Computed values

Compound  Space group  Case  measured  Functional  Remark  Result
rhombohedral ZnRuH2  R-3m  -  -  DFT-r2SCAN  -  net magnetic moment μ 0.00 μ_B/atom
orthorhombic Pd2K5As2  Cmcm  -  -  r2SCAN+rVV10  -  maximum plasma frequency 2.49 eV; ω_p,max/ω_p,mid 3.2
monoclinic Li3PH5B  Cm  -  -  r2SCAN+rVV10  -  formation energy per atom -0.43 eV atom⁻¹
SrPbMgS4  I-4  -  -  DFT-r2SCAN  -  formation energy per atom -1.19 eV atom⁻¹
rhombohedral MoTe2  R3m  -  MoTe2 (2H, P63/mmc): band gap 1.0 eV  DD-r2SCANH with spin-orbit coupling  -  calculated bandgap 0.86 eV
trigonal CuAc2  P-3m1  -  -  DFT-PBE  -  formation energy per atom -0.07 eV atom⁻¹
Ca2Mg2Hg  I4/mmm  -  -  DFT-r2SCAN  -  formation energy per atom -0.07 eV atom⁻¹
YRh2B2C  I4/mmm  -  -  DFT-r2SCAN  -  formation energy per atom -0.67 eV atom⁻¹
monoclinic HfK2Se3  C2/c  -  -  r2SCAN+rVV10  -  formation energy per atom -1.55 eV atom⁻¹
La3Sc  Pm-3m  -  -  r2SCAN+rVV10  -  formation energy per atom 0.05 eV atom⁻¹
cubic RaI2  Fm-3m  -  -  DD-r2SCANH with spin-orbit coupling  -  calculated bandgap 5.72 eV
Ga4Al2O9  C2/m  -  -  DFT-r2SCAN  -  volumetric mass density 5.25 g/cm³; formation energy with respect to competing phases 3 meV per atom; cohesive energy E_c 5.43 eV atom⁻¹
Cs3BiBr6  P21/c  -  -  DFT-HSE06  -  calculated bandgap 4.42 eV
rhombohedral Y2O3  R-3c  -  Y2O3 (Ia-3): band gap 5.6 eV (approximate value)  evGW0  -  calculated bandgap 6.82 eV
rhombohedral TlSbS2  R3  -  TlSbS2 (P-1): band gap 1.42 eV (thermal gap, conductivity vs temperature)  r2SCAN with spin-orbit coupling  -  r2SCAN+SOC band gap 0.99 eV
hexagonal TaPbSe2  P-6m2  -  -  r2SCAN+rVV10  -  formation energy per atom -0.77 eV atom⁻¹
orthorhombic Ca5Tl4Cs6Cl20  Imm2  -  -  r2SCAN+rVV10  -  net magnetic moment μ 0.00 μ_B/atom
triclinic MoTl3H5TeO9  P1  -  -  PBE0  -  PBE0 band gap 4.69 eV
tetragonal Na3PO4  -  -  -  DFT-r2SCAN  without LO-TO splitting  maximum zone-center phonon frequency (no LO-TO splitting) 1093 cm^-1
monoclinic YPb2SbO6  C2/c  -  -  DFT-r2SCAN  -  volumetric mass density 8.28 g/cm³; formation energy with respect to competing phases 12 meV per atom; cohesive energy E_c 5.00 eV atom⁻¹
tetragonal BiOBr  P4/nmm  -  -  r2SCAN+rVV10  -  CBM effective mass 0.36 mₑ
CaCdPb2  P4/mmm  wavelength: 633, thickness: 10  -  PBEsol, for the best-conducting or the mean polarisation  -  lowest plasmon energy (best-conducting or mean polarization) 11.29 eV
tetragonal AlRhCaSi2  P4/nmm  -  -  DFT-PBE  -  volumetric mass density 4.19 g/cm³; formation energy with respect to competing phases 36 meV per atom; cohesive energy E_c 4.66 eV atom⁻¹; N(E_F) 0.41 per eV per atom
hexagonal In2RuZr3Hf3  P-62m  -  -  DFT-r2SCAN  -  logarithmic average phonon frequency ω_log in r2SCAN 10.4 meV; London magnetic penetration depth of the defect-free crystal from r2SCAN 83 nm; clean-limit coherence length 36 nm; relative spread of the superconducting gap Δ_k across the Fermi surface in r2SCAN 34 %; electron–phonon coupling constant times mean square phonon energy in r2SCAN 139 meV²